Computed values

crystal, space group, functional, result
Y₃Ir₄P₄, Immm, r2SCAN, unscreened plasma energy of the conduction electrons 2.63 eV; lowest of the three principal unscreened plasma energies 1.73 eV; first (lowest) plasmon energy 19.72 eV; solar energy absorption of an opaque layer 55 %; light transmittance τ_v of a 10 nm layer 31 %; bandwidth of hyperbolic dispersion 0.00 eV
K₂OsO₄, C2/m, r2SCAN, avg. Bader charge (K) 0.87 e; avg. Bader charge (Os) 2.29 e; avg. Bader charge (O) -1.01 e
KNpB₁₂, Fm3̄m, r2SCAN, solar energy absorption of an opaque layer 69 %; light transmittance τ_v of a 10 nm layer 53 %; absorptive part ε_2 of the interband dielectric function averaged from 800 to 2500 nm 3.6
Ca6P3N, R-3, r2SCAN+rVV10 shifted to the HSE06 gap, theoretical offset of the absorption onset above the band gap 0.26 eV; direct optical absorption onset E_onset at 10 μm⁻¹ 2.67 eV; absorption coefficient at 589 nm from direct transitions 0.00 per μm; theoretical maximum power conversion efficiency of a 0.5 μm thick solar cell from direct absorption 14.2 %